DFT results

rev-vdW-DF2 run on GeInSbSe4, two-dimensional (2D) nanosheet (remark: doubtful) finished: IP = 5.50 eV
HSE06@PBE run on Al5Ga3Te4Se4, sheet, -1.6% biaxial strain in its plane (remark: doubtful) finished: IP = 5.21 eV
DFT-PBEsol run on germanium(IV) sulfide, two-dimensional (2D) nanosheet finished: IP = 5.43 eV
PBE+D3(BJ) run on Al4TeSe2S, two-dimensional (2D) nanosheet, +4% uniaxial strain in its plane, at right angles to a shortest lattice vector (remark: doubtful) finished: IP = 5.30 eV
HSEsol run on Hf4ZrSe10, two-dimensional (2D) nanosheet finished: IP = 6.17 eV
DFT (LDA) run on Al4N3Cl3, sheet (remark: doubtful) finished: IP = 6.49 eV
DFT-PBE run on InSbTe3, two-dimensional (2D) nanosheet, +1% biaxial strain in its plane (remark: doubtful) finished: IP = 4.89 eV
DFT (LDA) run on antimony tritelluride, two-dimensional (2D) nanosheet, +1% uniaxial strain in its plane, at right angles to a shortest lattice vector finished: IP = 5.02 eV
DFT-PBEsol run on cadmium(II) bromide, two-dimensional (2D) nanosheet finished: IP = 7.15 eV
HSE06@PBE run on molybdenum ditelluride, two-dimensional (2D) nanosheet finished: IP = 4.95 eV
PBE0@PBE run on InSe, sheet, -1.2% uniaxial strain in its plane, at right angles to a shortest lattice vector finished: IP = 6.79 eV
DFT-PBEsol run on InGaSSe, two-dimensional (2D) nanosheet, -1% biaxial strain in its plane (remark: doubtful) finished: IP = 5.62 eV
WC run on SnSiO3, sheet finished: IP = 5.62 eV
DFT (LDA) run on ScBiSe2Te, two-dimensional (2D) nanosheet (remark: doubtful) finished: IP = 4.87 eV
DFT-PBEsol run on MoSTe, two-dimensional (2D) nanosheet, +2% biaxial strain in its plane (remark: doubtful) finished: IP = 4.44 eV
DFT-PBEsol run on WMoTe4, two-dimensional (2D) nanosheet finished: IP = 4.86 eV